First-principles data

RhPdPt (Pmmn, No. 59) by r2SCAN -> nearest neighbours (Rh–Pt) 2.68 Å, nearest neighbours (Pd–Pd) 2.73 Å
Ti3PdO (I4/mcm, No. 140) by r2SCAN -> nearest neighbours (Ti–O) 2.04 Å, nearest neighbours (Ti–Pd) 2.68 Å
BaY2Zn6 (P6/mmm) by r2SCAN -> nearest neighbours (Zn–Zn) 2.46 Å, nearest neighbours (Y–Zn) 3.17 Å, nearest neighbours (Ba–Zn) 3.27 Å
Y8RhZn2 (C2/m) by r2SCAN -> nearest neighbours (Y–Zn) 2.82 Å, nearest neighbours (Y–Rh) 2.88 Å
Sr3VN3 (Cmcm, No. 63) by r2SCAN -> nearest neighbours (V–N) 1.81 Å, nearest neighbours (Sr–N) 2.60 Å
Ac4ThP5 (I4/m, No. 87) by r²SCAN+rVV10 -> nearest neighbours (Th–P) 2.95 Å, nearest neighbours (Ac–P) 3.09 Å
HfTa2Sb (Cmcm, No. 63) by r2SCAN -> nearest neighbours (Ta–Sb) 2.83 Å, nearest neighbours (Ta–Ta) 2.88 Å, nearest neighbours (Hf–Sb) 2.90 Å
K5BiO5 (C2, No. 5) by r2SCAN -> nearest neighbours (Bi–O) 2.04 Å, nearest neighbours (K–O) 2.54 Å
TiCoNiPt (Pmmm, No. 47) by r2SCAN -> nearest neighbours (Ni–Pt) 2.59 Å, nearest neighbours (Ti–Co) 2.59 Å
Cs2TbYS4 (P-3m1, No. 164) by r²SCAN+rVV10 -> nearest neighbours (Tb–S) 2.77 Å, nearest neighbours (Y–S) 2.77 Å, nearest neighbours (Cs–S) 3.45 Å
NiIr3 (P4/mmm, No. 123) by r2SCAN -> nearest neighbours (Ni–Ir) 2.58 Å, nearest neighbours (Ir–Ir) 2.70 Å
Rb3Ac3ThSe8 (R-3m, No. 166) by r²SCAN+rVV10 -> nearest neighbours (Th–Se) 2.94 Å, nearest neighbours (Ac–Se) 3.10 Å, nearest neighbours (Rb–Se) 3.48 Å
C24H16Br4Cu2FeN8 (P-1, No. 2) by r²SCAN+rVV10 -> nearest neighbours (C–H) 1.08 Å, nearest neighbours (C–N) 1.17 Å, nearest neighbours (C–C) 1.38 Å, nearest neighbours (Cu–C) 1.87 Å, nearest neighbours (C–Br) 1.90 Å, nearest neighbours (Fe–N) 1.90 Å
La4Ag3Si (P4/mmm, No. 123) by r2SCAN -> nearest neighbours (La–Si) 3.16 Å, nearest neighbours (La–Ag) 3.27 Å
KZrVO5 (C2/c, No. 15) by r2SCAN -> nearest neighbours (V–O) 1.71 Å, nearest neighbours (Zr–O) 2.00 Å, nearest neighbours (K–O) 2.55 Å
Ba8Ca3 (C2/m, No. 12) by r2SCAN -> nearest neighbours (Ca–Ca) 4.08 Å, nearest neighbours (Ba–Ba) 4.12 Å, nearest neighbours (Ba–Ca) 4.14 Å
Ba2CdRuO6 (C2/m, No. 12) by r2SCAN -> nearest neighbours (Ru–O) 1.91 Å, nearest neighbours (Cd–O) 2.24 Å, nearest neighbours (Ba–O) 2.79 Å
HgCrSbCl6 (P312, No. 149) by r²SCAN+U+rVV10 -> nearest neighbours (Cr–Cl) 2.37 Å, nearest neighbours (Sb–Cl) 2.66 Å, nearest neighbours (Hg–Cl) 3.55 Å
Mg14GaSn (Amm2, No. 38) by r2SCAN -> nearest neighbours (Mg–Ga) 3.07 Å, nearest neighbours (Mg–Mg) 3.09 Å, nearest neighbours (Mg–Sn) 3.09 Å
Ba3PBr2 (Fddd, No. 70) by r²SCAN+rVV10 -> nearest neighbours (Ba–P) 3.14 Å, nearest neighbours (Ba–Br) 3.30 Å
Co2Se3 (R-3c) by r2SCAN -> nearest neighbours (Co–Se) 2.35 Å
K2WO3S (C2/m) by r2SCAN -> nearest neighbours (W–O) 1.76 Å, nearest neighbours (W–S) 2.24 Å, nearest neighbours (K–O) 2.72 Å
PaNpO4 (R-3m, No. 166) by r2SCAN -> nearest neighbours (Pa–O) 2.20 Å, nearest neighbours (Np–O) 2.43 Å
CsCuFe2Cl8 (C2/m) by r²SCAN+U+rVV10 -> nearest neighbours (Fe–Cl) 2.19 Å, nearest neighbours (Cu–Cl) 2.36 Å, nearest neighbours (Cs–Cl) 3.52 Å